First-principles data

crystal & space group & case & functional & remark & surface energy [J/m^2] \\
\hline
hexagonal Co$_3$GaSc$_2$ & P6$_3$/mmc, No. 194 & (10$\bar{1}$0) surface, 12.9 Å thick film & r2SCAN meta-GGA & - & 1.91 \\
In3BiSe & P21/m & (100) surface, 13.0 Å film & PET-MAD-S 1.6 (machine-learned potential) & - & 0.49 \\
monoclinic lanthanum disilicate & C2/m, No. 12 & (110) surface, 5.7 Å thick film & DFT (PBEsol) & - & 0.92 \\
cubic Ca$_3$Cu$_4$Ga$_4$ & I$\bar{4}$3m, No. 217 & (100) surface, 11.2 Å thick film & DFT-LDA & doubtful: it includes the strain energy of another functional's geometry & 1.38 \\
Rh2Pt3 & I4/mmm & (110) surface, 3.9 Å film & r2SCAN meta-GGA & - & 2.26 \\
tetragonal mercuric sulfide & P4$_2$/mnm, No. 136 & (101) surface, 14.4 Å thick film & r²SCAN-L & doubtful: it includes the strain energy of another functional's geometry & -0.01 \\
tetragonal Ga$_2$InSn & P4/nmm, No. 129 & (101) surface, 4.1 Å thick film & PET-OMat-S (machine-learned potential) & - & 0.36 \\
tetragonal FePdRh & P4/nmm, No. 129 & (110) surface, 7.6 Å thick film & DFT (PBEsol) & - & 2.35 \\